Computed values

[r2SCAN] Na₂Si₂O₅ (space group No. 87): E_form = -2.7 eV per atom [expt.: Na2Si2O5 (monoclinic, P21/c): formation enthalpy -2473.6 kJ/mol (298 K)]
[r2SCAN+rVV10] K₃Ba₂La₃Pt₄Zn₄C₁₂ (space group No. 164): E_form = -0.4 eV per atom
[r2SCAN+rVV10] Ta4Mo2Re2O23 (space group R32): E_form = -2.4 eV per atom
[r2SCAN+rVV10] ordered InSb₀.₂₅As₀.₇₅ (space group No. 11): E_form = -0.2 eV per atom
[r2SCAN] LaO(O₃) (space group No. 54): E_form = -1.7 eV per atom
[r2SCAN] La4PdCu2Si3HCl (space group R3m): E_form = -1.0 eV per atom
[r2SCAN+U+rVV10] NiCr₂O₇ (space group No. 148): E_form = -1.5 eV per atom
[r2SCAN] wurtzite AlAs: E_form = -0.6 eV per atom [expt.: AlAs (F-43m): formation enthalpy -29 kcal/mol]
[r2SCAN] Ag₂CuSbS₄ (space group No. 121): E_form = -0.2 eV per atom
[HSE06] CaScGaO₄ (space group No. 62): E_form = -2.9 eV per atom
[HSE06] LaYO3 (space group R-3): E_form = -3.6 eV per atom
[r2SCAN+rVV10] Hg₂P₂Se₆ (space group No. 12): E_form = -0.2 eV per atom
[r2SCAN] Ba6Sr4V6O25 (space group P1): E_form = -3.1 eV per atom
[r2SCAN] CsNa2VS4 (space group I-42m): E_form = -1.3 eV per atom
[r2SCAN] SrCuAl₃ (space group No. 107): E_form = -0.3 eV per atom
[r2SCAN] ScW3B4 (space group Amm2): E_form = -0.5 eV per atom
[r2SCAN] K₄MgAu₇ (space group No. 164): E_form = -0.3 eV per atom
[r2SCAN+rVV10] Hf₂Te (space group No. 129): E_form = -0.6 eV per atom
[r2SCAN] Li3VS4 (space group I-42m): E_form = -1.2 eV per atom
[r2SCAN] Ca2MgPt7P3 (space group I-4m2): E_form = -1.0 eV per atom
[r2SCAN] Hf₂AsTe (space group No. 194): E_form = -0.9 eV per atom
[r2SCANh] Ba₂₃PbMo₈O₄₈ (space group No. 2): E_form = -2.7 eV per atom
[r2SCAN] TlBa₆In₂Ta₃O₁₈ (space group No. 87): E_form = -2.9 eV per atom
[r2SCAN] Ni₃Ga₂Ge (space group No. 187): E_form = -0.4 eV per atom